Simulation summary

* (112̄0)-oriented Hf₃TiBi₂P₂ surface (P3m1, No. 156), 9.4 Å thin film: DFT-r2SCAN surface energy 1.49 J/m2
* CrPd3 (Fmmm), neutral Pd vacancy (site 1 of 3), 32-atom cell: PBEsol+DMFT largest lasting moment of a d shell in the paramagnet 4.301 μB, largest instantaneous moment of a d shell 4.395 μB
* MnCr₂O₈, two-dimensional structure: DFT-r2SCAN lattice constant a 5.003 Å, height between the outermost atoms 6.371 Å
* Ge₃Si₄C₃ (Cm, No. 8), neutral missing Ge atom (next to 4 Si), calculated in a cell of 30 atoms: DFT-HSE06 density of states within about 0.4 eV of the Fermi level 0.135 states/eV per atom
* Fe₃Si (triiron silicide) (P6₃/mmc, No. 194), In substituting for Si, with 25% indium: HISS density of states within about 0.4 eV of the Fermi level 0.279 states/eV per atom, spin polarisation near the Fermi level -18.65 %, net spin moment of the cell 35.6 μB, largest spin moment on one atom 3.152 μB
* SrPdAg4 (F-43m), neutral Pd-on-Ag antisite, 24-atom cell: DFT-HSE06 density of states within about 0.4 eV of the Fermi level 0.240 states/eV per atom
* Ta₃Al (Pm3̄n, No. 223): DFT-PBEsol density of states within about 0.4 eV of the Fermi level 1.176 states/eV per atom
* (101)-oriented Zr₅Ti₄Ir₄ surface (I4/m, No. 87), 11.9 Å thin film: DFT-r2SCAN work function 3.58 eV
* (112̄0)-oriented Sr₂RhGa surface (R3m, No. 160), 8.6 Å thin film: DFT-r2SCAN calculated band gap 0.00 eV
* YSc2Zn (P4/mmm), neutral Y-on-Zn antisite, 32-atom cell: DFT-r2SCAN density of states within about 0.4 eV of the Fermi level 1.185 states/eV per atom
* (100)-oriented ZrNbN surface (P4/nmm, No. 129), 6.6 Å thin film: SevenNet-0 (machine-learned potential) surface energy 1.67 J/m2
* NiSi₂ (nickel disilicide) (Fm3̄m, No. 225): rev-vdW-DF2 density of states within about 0.4 eV of the Fermi level 0.284 states/eV per atom
* VCo2Ga3 (P4/mmm), (110) surface, 7.9 Å film: PET-OMat-S (machine-learned potential) surface energy 1.42 J/m2
* GeO (germanium(II) oxide), F substituting for O in a sheet, 1 in every 16 substituted: DFT-r2SCAN (remark: doubtful: a label or description may not fit the structure that was computed) mean distance from the doped site to its 3 nearest neighbours 2.392 Å
* scheelite-type calcium molybdate (I4₁/a, No. 88), Pt substituting for Mo, 1 in every 4 substituted: DFT-r2SCAN net spin moment of the cell 2 μB, largest spin moment on one atom 0.616 μB
* (001)-oriented Ir₅Al₆ surface (Immm, No. 71), 12.7 Å thin film: DFT-r2SCAN surface energy 1.88 J/m2
* (111)-oriented L12 MgPt₃ surface, 11.3 Å thin film: DFT (LDA) (remark: doubtful: it includes the strain energy of another functional's geometry) surface energy 1.87 J/m2
* Pt₃Ni₄Ge₄ (P3m1, No. 156), Pd substituting for Pt (14-fold site), 1 in every 9 substituted: DFT-r2SCAN lattice constant a 3.953 Å, lattice constant c 11.49 Å, mean distance from the doped site to its 14 nearest neighbours 2.733 Å, change in volume per atom -0.129 %
* (001)-oriented FePd₃Cu surface (Cmcm, No. 63), 5.8 Å thin film: DFT-HSE06 calculated band gap 0.00 eV
* CsRbSrSe₂O₈ (R3m, No. 160): PBE0 calculated band gap 6.81 eV
* Ge₂HfTiO₆ (R3m, No. 160), neutral missing Ge atom (site 1 of 2), calculated in a cell of 40 atoms: DFT-r2SCAN mean outward shift of the defect site's first shell of neighbours 0.267 Å, largest shift of a host atom 0.277 Å
* ZrVAg (P4/nmm, No. 129), W substituting for vanadium, 1 in every 8 substituted: DFT-r2SCAN substitution energy -0.06 eV
* AuCuSn2 (P1), neutral Sn interstitial, 24-atom cell: DFT-r2SCAN density of states within about 0.4 eV of the Fermi level 0.353 states/eV per atom
* Li₂MgTiO₄ (I4̄m2, No. 119): DFT-HSE06 formation energy -2.74 eV/atom